When the (0001) IrSrTeO6 surface (P312, no. 149) (half a layer of IrTe termination above 3 O) is calculated with r²SCAN, the empty surface states below conduction bottom is 0.30 eV and the tensile surface stress averaged over directions is 0.4 N/m. We ran r²SCAN on the (0001) HfMgO3 surface (R-3, no. 148) (Mg termination above 3 O) and found that its empty surface states below conduction bottom is 0.38 eV and its tensile surface stress averaged over directions is -3.1 N/m. We ran r²SCAN on the (111) surface of Ba4YSbO8 (Cmmm) (ending in O over 2 Ba) and found that its empty surface states below conduction bottom is 0.64 eV and its tensile surface stress averaged over directions is 0.6 N/m. We ran r²SCAN on the (010) surface of Sb6O7(SO4)2 (Ccc2) (ending in O over Sb) and found that its empty surface states below conduction bottom is 0.12 eV and its tensile surface stress averaged over directions is 0.1 N/m. When the (1 1 0) antifluorite Be2C surface (Be2C termination above Be2C) is calculated with r²SCAN, the empty surface states below conduction bottom is 0.29 eV and the tensile surface stress averaged over directions is 1.7 N/m. We ran r²SCAN on the (100) surface of Ta2Pt3S8 (Pbam) (ending in S over Pt, S, S, Ta and S) and found that its empty surface states below conduction bottom is 0.17 eV and its tensile surface stress averaged over directions is -0.2 N/m. We ran r²SCAN+rVV10 on the (1 0 2) BeZnTe2 surface (I-42d, no. 122) (Te termination above Zn2Be2Te2) and found that its empty surface states below conduction bottom is 0.18 eV and its tensile surface stress averaged over directions is 0.3 N/m. When the (100) surface of Sc4O4S3 (Amm2) (ending in half a plane of ScOS over ScO) is calculated with r²SCAN, the empty surface states below conduction bottom is 0.27 eV and the tensile surface stress averaged over directions is 0.9 N/m. When the (0001) BeNaAs surface (P63/mmc, no. 194) (half a layer of Na termination above BeAs) is calculated with r²SCAN, the empty surface states below conduction bottom is 0.71 eV and the tensile surface stress averaged over directions is -0.4 N/m. When the (0 1 0) KP surface (P212121, no. 19) (K termination above P and K) is calculated with r²SCAN+rVV10, the empty surface states below conduction bottom is 0.43 eV and the tensile surface stress averaged over directions is 0.3 N/m. We ran r²SCAN on the (0 0 1) Ba2P2TeO9 surface (P-1, no. 2) (Te termination above O) and found that its empty surface states below conduction bottom is 0.59 eV and its tensile surface stress averaged over directions is -0.3 N/m. When the (0 1 1) monoclinic Nb2CuO6 surface (O termination above O and O) is calculated with r²SCAN, the empty surface states below conduction bottom is 0.33 eV and the tensile surface stress averaged over directions is -0.7 N/m. We ran r²SCAN+U on the (1 2 -1) BiNiO5As surface (P-1, no. 2) (O (out of 3 O) termination above Ni, BiO, As, O, 2 O (out of 3 O) and 3 O) and found that its empty surface states below conduction bottom is 0.82 eV and its tensile surface stress averaged over directions is 0.9 N/m. We ran r²SCAN on the (100) surface of SrMgO2 (Pnma) (ending in Mg (out of SrMg) over half a plane of O, Sr (out of SrMg), O, O, SrMg, 2 O, SrMg and O) and found that its empty surface states below conduction bottom is 1.47 eV and its tensile surface stress averaged over directions is 0.0 N/m. We ran r²SCAN on the (0 0 1) CaSiP2 surface (I-42d, no. 122) (half a layer of P termination above CaSi) and found that its empty surface states below conduction bottom is 0.44 eV and its tensile surface stress averaged over directions is -0.1 N/m. When the (1 0 1) Mg2BaF6 surface (P4/mmm, no. 123) (half a layer of F termination above F and MgF) is calculated with r²SCAN, the empty surface states below conduction bottom is 0.63 eV and the tensile surface stress averaged over directions is 0.2 N/m. We ran r²SCAN+rVV10 on the (010) surface of Sr5Sn2P6 (Pbam) (ending in Sr over P) and found that its empty surface states below conduction bottom is 0.11 eV and its tensile surface stress averaged over directions is 0.1 N/m. When the (1 0 0) Bi7O5F11 surface (C2, no. 5) (F termination above BiF) is calculated with r²SCAN, the empty surface states below conduction bottom is 0.13 eV and the tensile surface stress averaged over directions is 0.3 N/m. We ran r²SCAN+U on the (010) surface of La2MnGaO6 (P21/c) (ending in 2 O over La) and found that its empty surface states below conduction bottom is 0.13 eV and its tensile surface stress averaged over directions is 2.5 N/m. When the (010) surface of Sb2O3 (Pccn) (ending in O over Sb) is calculated with r²SCAN, the empty surface states below conduction bottom is 0.11 eV and the tensile surface stress averaged over directions is -0.4 N/m. When the (10-1) surface of Sr2ZnAsN (P21/m) (ending in As over Sr) is calculated with r²SCAN, the empty surface states below conduction bottom is 0.48 eV and the tensile surface stress averaged over directions is -0.7 N/m. We ran r²SCAN+U on the (1 0 0) CoSm2BaO5 surface (Immm, no. 71) (CoSm2BaO5 termination above CoSm2BaO5) (remark: 4f levels left out) and found that its empty surface states below conduction bottom is 0.22 eV and its tensile surface stress averaged over directions is 1.3 N/m. We ran r²SCAN+U on the (0 1 1) β-FeSO4 surface (half a layer of FeO2 termination above O) and found that its empty surface states below conduction bottom is 0.26 eV and its tensile surface stress averaged over directions is -0.3 N/m. When the (0 1 0) Al4SiO8 surface (C2/m, no. 12) (Al4SiO8 termination above Al4SiO8) is calculated with r²SCAN, the empty surface states below conduction bottom is 1.80 eV and the tensile surface stress averaged over directions is 1.0 N/m. We ran r²SCAN+rVV10 on the (1 0 1) InAsS3 surface (Pnma, no. 62) (As termination above S and S) and found that its empty surface states below conduction bottom is 0.58 eV and its tensile surface stress averaged over directions is 0.4 N/m. We ran r²SCAN on the (01-11) Zn2MgN2 surface (P-3m1, no. 164) (N termination above MgZn2) and found that its empty surface states below conduction bottom is 0.20 eV and its tensile surface stress averaged over directions is 0.7 N/m. When the (1 0 -1) SnSrSiS4 surface (P21/m, no. 11) (Sr termination above S) is calculated with r²SCAN, the empty surface states below conduction bottom is 0.15 eV and the tensile surface stress averaged over directions is 0.0 N/m. When the (1 0 1) Zn2LaPN4 surface (I-42m, no. 121) (half a layer of La termination above N) is calculated with r²SCAN, the empty surface states below conduction bottom is 0.73 eV and the tensile surface stress averaged over directions is 2.0 N/m. When the (001) surface of Gd2Zn(SO4)2(TeO3)2 (P-1) (ending in half a plane of Zn over O) is calculated with r²SCAN, the empty surface states below conduction bottom is 0.49 eV and the tensile surface stress averaged over directions is -0.1 N/m. We ran r²SCAN on the (1 0 0) RuSi2 surface (Cmce, no. 64) (Ru termination above 4 Si) and found that its empty surface states below conduction bottom is 0.77 eV and its tensile surface stress averaged over directions is 2.5 N/m. We ran r²SCAN+rVV10 on the (011) surface of ZrSnF6 (P2/c) (ending in F (out of ZrF) over F, F, Zr (out of ZrF) and SnF) and found that its empty surface states below conduction bottom is 0.11 eV and its tensile surface stress averaged over directions is 0.3 N/m. We ran r²SCAN on the (0 1 0) monoclinic Sr2SiO4 surface (half a layer of Sr2O2 termination above Sr) and found that its empty surface states below conduction bottom is 1.66 eV and its tensile surface stress averaged over directions is 0.8 N/m.